[PBEsol+DMFT] WVS₄ (Pmma): largest lasting moment of a d shell in the paramagnet = 0.296 μB, largest instantaneous moment of a d shell = 1.800 μB, mass enhancement of the quasiparticles = 1.222
[PBEsol+DMFT] HfTi₃C₂N₂ (R3̄m), neutral Ti vacancy (V(Ti)) (next to 3 C and 3 N), cell size N_atoms = 32: largest lasting moment of a d shell in the paramagnet = 0.101 μB, largest instantaneous moment of a d shell = 1.469 μB
[PBEsol+DMFT] FeCoNi4 (Pmm2): largest lasting moment of a d shell in the paramagnet = 2.341 μB, largest instantaneous moment of a d shell = 2.651 μB
[PBEsol+DMFT] CsCl-type VRu, Ge replacing vanadium (Ge(V)), site fraction 1/16: largest lasting moment of a d shell in the paramagnet = 0.461 μB, largest instantaneous moment of a d shell = 1.896 μB
[PBEsol+DMFT] Pd3NiCu2 (P4/mmm), (110) surface, 6.2 Å film: largest lasting moment of a d shell in the paramagnet = 0.934 μB, largest instantaneous moment of a d shell = 1.047 μB
[PBEsol+DMFT] NbVMn₂(110) slab (P4/mmm), slab thickness = 6.2 Å: largest lasting moment of a d shell in the paramagnet = 0.853 μB, largest instantaneous moment of a d shell = 2.215 μB, mass enhancement of the quasiparticles = 1.662
[PBEsol+DMFT] Ba₂Pt₄NiGe₃ (P4̄m2), neutral Pt vacancy (V(Pt)) (site 2 of 3), cell size N_atoms = 30: largest lasting moment of a d shell in the paramagnet = 0.498 μB, largest instantaneous moment of a d shell = 1.030 μB
[PBEsol+DMFT] dolerophanite (Cu₂SO₅): largest lasting moment of a d shell in the paramagnet = 0.916 μB, largest instantaneous moment of a d shell = 0.963 μB
[PBEsol+DMFT] MoO₂, film, in (110) orientation,, roughly 10 Å in thickness, outermost O sites occupied by S: largest lasting moment of a d shell in the paramagnet = 0.266 μB, largest instantaneous moment of a d shell = 1.721 μB, mass enhancement of the quasiparticles = 1.213
[PBEsol+DMFT] V₂W₂CN₃ (Fmm2): largest lasting moment of a d shell in the paramagnet = 0.103 μB, largest instantaneous moment of a d shell = 1.689 μB
[PBEsol+DMFT] Zr2Ni2GeSb (I-42d), (110) surface, 4.2 Å film: largest lasting moment of a d shell in the paramagnet = 0.046 μB, largest instantaneous moment of a d shell = 1.013 μB, mass enhancement of the quasiparticles = 1.042
[PBEsol+DMFT] VNi8 (I4/mmm), (100) surface, 11.1 Å film: largest lasting moment of a d shell in the paramagnet = 0.673 μB, largest instantaneous moment of a d shell = 1.936 μB, mass enhancement of the quasiparticles = 1.994
[PBEsol+DMFT] Ni₂GeO₄ (Fd3̄m), Zn replacing Ge (Zn(Ge)), site fraction 1/4: largest lasting moment of a d shell in the paramagnet = 1.848 μB, largest instantaneous moment of a d shell = 1.894 μB
[PBEsol+DMFT] Co₃Pt₂Al (P4/mmm): largest lasting moment of a d shell in the paramagnet = 1.511 μB, largest instantaneous moment of a d shell = 1.886 μB, mass enhancement of the quasiparticles = 2.734
[PBEsol+DMFT] V₅S₈ (C2/m), Sb replacing vanadium (Sb(V)) (site 1 of 3), site fraction 1/10: largest lasting moment of a d shell in the paramagnet = 2.121 μB, largest instantaneous moment of a d shell = 2.497 μB
[PBEsol+DMFT] L12 VPd₃, Pb replacing vanadium (Pb(V)), 12.5% Pb substitution (remark: not the ground state): largest lasting moment of a d shell in the paramagnet = 2.019 μB, largest instantaneous moment of a d shell = 2.579 μB
[PBEsol+DMFT] rhombohedral BiFeO₃, Nb replacing Bi (Nb(Bi)), site fraction 1/8: largest lasting moment of a d shell in the paramagnet = 4.757 μB, largest instantaneous moment of a d shell = 4.779 μB
[PBEsol+DMFT] Y₂MnIr₄Si₃ (P4̄m2), neutral Y vacancy (V(Y)), cell size N_atoms = 30 (remark: not the ground state): largest lasting moment of a d shell in the paramagnet = 3.421 μB, largest instantaneous moment of a d shell = 3.621 μB
[PBEsol+DMFT] CrPt₂Ni (P4/mmm), Co replacing Cr (Co(Cr)), site fraction 1/8: largest lasting moment of a d shell in the paramagnet = 3.495 μB, largest instantaneous moment of a d shell = 3.742 μB
[PBEsol+DMFT] CrNi₅P (P4/mmm): largest lasting moment of a d shell in the paramagnet = 3.266 μB, largest instantaneous moment of a d shell = 3.584 μB
[PBEsol+DMFT] FeSn2 (Fmmm), Si substituting for Sn (site 2 of 2), 1 in 24: largest lasting moment of a d shell in the paramagnet = 1.176 μB, largest instantaneous moment of a d shell = 1.997 μB
[PBEsol+DMFT] Ni₄Zn(110) slab (I4/m), slab thickness = 3.9 Å: largest lasting moment of a d shell in the paramagnet = 0.549 μB, largest instantaneous moment of a d shell = 0.999 μB, mass enhancement of the quasiparticles = 3.070
[PBEsol+DMFT] MoSi (P4/nmm): largest lasting moment of a d shell in the paramagnet = 0.000 μB, largest instantaneous moment of a d shell = 1.719 μB
[PBEsol+DMFT] Sc₂FeAl₄Ge₂(100) slab (I4/mmm), slab thickness = 4.0 Å: largest lasting moment of a d shell in the paramagnet = 1.656 μB, largest instantaneous moment of a d shell = 2.118 μB, mass enhancement of the quasiparticles = 2.279
[PBEsol+DMFT] Ba₃Fe₂SnO₉ (P4/mmm), neutral Ba vacancy (V(Ba)) (site 1 of 2), cell size N_atoms = 30: largest lasting moment of a d shell in the paramagnet = 3.457 μB, largest instantaneous moment of a d shell = 3.659 μB
[PBEsol+DMFT] ScTi₂Co₃ (P4/mmm), neutral Sc vacancy (V(Sc)), cell size N_atoms = 24: largest lasting moment of a d shell in the paramagnet = 0.408 μB, largest instantaneous moment of a d shell = 1.619 μB
[PBEsol+DMFT] AgCu₂PS₄ (Pmn2₁), Pd replacing Cu (Pd(Cu)), 6.25% Pd substitution: largest lasting moment of a d shell in the paramagnet = 0.033 μB, largest instantaneous moment of a d shell = 0.451 μB
[PBEsol+DMFT] Sc₃MoO₆ (R3̄): largest lasting moment of a d shell in the paramagnet = 2.700 μB, largest instantaneous moment of a d shell = 2.886 μB
[PBEsol+DMFT] MnSe (R3̄m), Sb replacing Se (Sb(Se)) (site 1 of 2), site fraction 1/12 (remark: not the ground state): largest lasting moment of a d shell in the paramagnet = 4.202 μB, largest instantaneous moment of a d shell = 4.272 μB
[PBEsol+DMFT] SmCoGe, (100) film, about 11 Å thick, with Si for the outermost Ge: largest lasting moment of a d shell in the paramagnet = 0.190 μB, largest instantaneous moment of a d shell = 1.452 μB, mass enhancement of the quasiparticles = 1.243
[PBEsol+DMFT] L10 TaIr, Nb replacing Ta (Nb(Ta)), 25% Nb substitution: largest lasting moment of a d shell in the paramagnet = 0.089 μB, largest instantaneous moment of a d shell = 1.711 μB
[PBEsol+DMFT] AgCo₄MnSe₈ (F4̄3m): largest lasting moment of a d shell in the paramagnet = 4.045 μB, largest instantaneous moment of a d shell = 4.144 μB